{"compound": "orthorhombic Ca2LaPt2PdGa3", "space_group": "Amm2", "system": "at 9 GPa", "method": "DFT-LDA", "DOS near E_F (about ±0.2 eV) [states/eV per atom]": 0.537}
{"compound": "cubic perovskite strontium metasilicate", "system": "-1.5% biaxial strain in the (001) plane", "method": "DFT-LDA", "energy relative to the unstrained structure [meV/atom]": 5.674, "avg. in-plane stress (+ = tension) [GPa]": -6.463}